Calculated properties

AlGaRu4Sc2 in No. 123, Sn(Ga), 1 in 4 by r2SCAN meta-GGA -> electronic DOS in a window of about ±0.4 eV centered on the Fermi energy 0.963 states/eV per atom
AgPt2 in No. 164 by rMS-RPBEl -> electronic DOS in a window of about ±0.2 eV centered on the Fermi energy 1.012 states/eV per atom, mean carrier speed at the Fermi energy 4.546 10⁵ m/s